Crystal & Symmetry & Method & Result \\
\hline
FeB3 & C2/m, no. 12 & r2SCAN & computed band gap 0.00 eV \\
ZrRh & Pm-3m & PBE & energy above competing phases 59 meV/atom \\
ScZr3N5 & Cm, no. 8 & r2SCAN & density 5.37 g/cm³; cohesive energy 6.84 eV/atom \\
CaNi4B & P6/mmm, no. 191 & r2SCAN & net magnetic moment 0.00 μB/atom \\